Computed values

formula & symmetry & system & functional & result \\
\hline
CsInO$_2$ (cesium indium oxide) & Pnma & - & r2SCAN & density 5.52 g/cm³; energy above competing phases 60 meV/atom; cohesive energy 3.81 eV/atom \\
FeGa intermetallic & P4/mmm & - & r2SCAN & formation energy -0.1 eV per atom \\
magnesium metaborate & I$\bar{4}$ & temperature: 300 & r2SCAN & lattice thermal conductivity in its best direction at 300 K by the Boltzmann equation in r2SCAN 9.33 W/(m K); mean lattice thermal conductivity with one isotope of each element at 300 K by the Boltzmann equation in r2SCAN 8.70 W/(m K); share of the heat-carrying phonons' scattering that is by four-phonon collisions at 300 K by the Boltzmann equation in r2SCAN 22.0 %; free path beyond which half of the heat is carried at 300 K by the Boltzmann equation in r2SCAN 9.5 nm; lattice thermal conductivity along a at 300 K by the Boltzmann equation in r2SCAN 9.33 W/(m K); lattice thermal conductivity along b at 300 K by the Boltzmann equation in r2SCAN 9.33 W/(m K) \\
YZr$_2$N$_3$ (yttrium zirconium nitride) & I4/mmm & - & linear response in r²SCAN & electron-phonon coupling λ 0.70 \\
CsSiBS$_4$ & I$\bar{4}$ & - & HSE06 & theoretical band gap 4.2 eV \\
ZrV(BO$_3$)$_2$ & R$\bar{3}$ & - & r²SCAN, at 300 K with vibrations & volume at 300 K with vibrations by r2SCAN 10.21 Å³ per atom \\
Ta$_4$C$_3$P & P6$_3$/mmc & - & r²SCAN+rVV10 & bulk modulus 300 GPa \\
Na$_3$Nb$_3$MoTe$_8$ (sodium niobium molybdenum telluride) & P6$_3$/mmc & - & r²SCAN+rVV10 with independent particles and HSE06's gap & spread of the onset of absorption between polarisations 0.43 eV; electronic permittivity by independent particles 12.74; limiting solar efficiency of a film 500 nm thick 27.9 %; absorption coefficient at 589 nm 30.30 per μm \\